With r2SCAN+U, we obtain for the (101) surface of Fe15Ge8O36 (space group P-1) an E_ads(H) on an anion of -1.62 eV. Calculations on a (010)-oriented surface of CaV₄O₈ (space group Cm, no. 8) with r2SCAN+U yield an E_ads(H) on an anion of -0.41 eV.